| Formula | Space group | Case | Method | Result |
|---|---|---|---|---|
| CoPd4Ni2Cu | P4mm | - | HSE06 | net spin moment 0.71 μ_B/atom |
| intermetallic ZrNi2In3 | P6/mmm | - | PET-OMat-S (machine-learned potential) | elastic stiffness constant C44 66.41 GPa; ν (Hill average) 0.309; longitudinal wave velocity of the polycrystalline aggregate 4.594 km/s; transverse elastic wave velocity in the polycrystal 2.413 km/s; Debye temperature derived from elastic moduli 302.2 K |
| TiTaCo4Ni2 | Pmm2 | - | PET-OMat-S (machine-learned potential) | G_Hill 110.5 GPa; Hill-averaged Young's modulus 282.2 GPa; ν (Hill average) 0.278; longitudinal wave velocity of the polycrystalline aggregate 5.922 km/s; transverse elastic wave velocity in the polycrystal 3.287 km/s; Debye temperature derived from elastic moduli 478.6 K |
| BiSbO2Se | Cmmm | under biaxial strain of -1.5% in the (001) plane | MS1 | cell volume per atom 17.5 Å^3/atom |